Computed values

RPBE gives a single Co adatom on two layers of pseudomorphic Cu on Rh(111) (remark: the same calculation in r2SCAN+rVV10 missed its lab check on metal adatoms; the program warned about an electronic state; the added element's arrangement is assumed) an adsorption energy relative to the free atom (negative = bound) of -2.384 eV.
HSE06+D3(BJ)//r²SCAN+rVV10 gives a single V adatom on Si(111), with one F on each top Si atom (remark: the same calculation in r2SCAN+rVV10 missed its lab check on metal adatoms; the program warned about an electronic state; an idealized termination) an adsorption energy relative to the free atom (negative = bound) of -2.090 eV.